DFT results

| Crystal | Symmetry | Case | experiment | Functional | Long-wavelength refractive index (IPA) | IPA birefringence Δn(0) in the static limit |
|---|---|---|---|---|---|---|
| Ba2Mg3GeSb2 | P63/mmc | gap: HSE06, wavelength: 589, thickness: 50 | - | r2SCAN with independent particles and HSE06's gap, at long wavelengths | 3.41 | 0.139 |
| tetragonal Ca2Sn3Te5 | I4/mmm, No. 139 | gap: own, wavelength: 589, thickness: 500 | - | r2SCAN+rVV10 with independent particles and r2SCAN+rVV10's gap, at long wavelengths | 5.04 | 1.716 |
| tetragonal K4SeS | P4/mmm, No. 123 | gap: G0W0, wavelength: 589, thickness: 500 | - | r2SCAN with independent particles and G0W0's gap, at long wavelengths | 1.69 | 0.001 |
| orthorhombic magnesium chloride | Pnma, No. 62 | gap: HSE06, wavelength: 589, thickness: 500 | MgCl2 (chloromagnesite): refractive index = 1.675 (at 589 nm, single value) | r2SCAN+rVV10 with independent particles and HSE06's gap, at long wavelengths | 1.72 | 0.018 |
| monoclinic Na7Sn2I11 | C2/m, No. 12 | gap: HSE06, wavelength: 589, thickness: 500 | - | r2SCAN with independent particles and HSE06's gap, at long wavelengths | 2.12 | 0.248 |
| tetragonal BaO2 | I4/mmm | gap: HSE06, wavelength: 589, thickness: 500 | refractive index = 1.85 (at 589 nm, greatest principal value) | r2SCAN+rVV10 with independent particles and HSE06's gap, at long wavelengths | 1.82 | 0.141 |
| RbCuTiTe3 | Pnna | gap: HSE06, wavelength: 589, thickness: 50 | - | r2SCAN with independent particles and HSE06's gap, at long wavelengths | 2.66 | 0.338 |
| tetragonal NaPbSeBr | P4/nmm, No. 129 | gap: HSE06, wavelength: 589, thickness: 500 | - | r2SCAN with independent particles and HSE06's gap, at long wavelengths | 2.88 | 0.699 |
| monoclinic LiPS4 | C2/m, No. 12 | gap: HSE06, wavelength: 589, thickness: 500 | - | r2SCAN+rVV10 with independent particles and HSE06's gap, at long wavelengths | 2.13 | 0.341 |
| monoclinic TaNbO2Cl4 | C2, No. 5 | gap: HSE06, wavelength: 378, thickness: 500 | - | r2SCAN+rVV10 with independent particles and HSE06's gap, at long wavelengths | 2.25 | 0.439 |
| SbSI | P3m1 | gap: own, wavelength: 589, thickness: 500 | SbSI (phase not stated): refractive index = 3.2 (single crystal, middle principal value, typical value) | r2SCAN+D4 with independent particles and r2SCAN+D4's gap, at long wavelengths | 3.36 | 0.386 |
| CsPdTlAs2 | Cmcm | gap: HSE06, wavelength: 589, thickness: 500 | - | r2SCAN+rVV10 with independent particles and HSE06's gap, at long wavelengths | 3.97 | 0.938 |
| RbICl | I4/mmm | gap: HSE06, wavelength: 589, thickness: 500 | - | r2SCAN+rVV10 with independent particles and HSE06's gap, at long wavelengths | 1.93 | 0.797 |
| Sn2(BO3)Br | P321 | gap: HSE06, wavelength: 589, thickness: 500 | - | r2SCAN+rVV10 with independent particles and HSE06's gap, at long wavelengths | 2.16 | 0.079 |
| monoclinic NaCa4Nb3S12 | P21/c, No. 14 | gap: HSE06, wavelength: 589, thickness: 500 | - | r2SCAN with independent particles and HSE06's gap, at long wavelengths | 2.24 | 0.125 |
| Li11Si6As5Te22 | P1 | gap: HSE06, wavelength: 589, thickness: 30 | - | r2SCAN+rVV10 with independent particles and HSE06's gap, at long wavelengths | 3.49 | 0.346 |